Calculated properties

* Si3C2 (space group Cm): HSE06 D(E) averaged from about 0.2 eV below to about 0.2 eV above E_F 0.107 states/eV per atom
* GeSi3 (space group I-42d), +3% uniaxial strain along [100], other dimensions held: PBEsol elastic strain energy 8.358 meV/atom, tension-positive uniaxial stress 4.279 GPa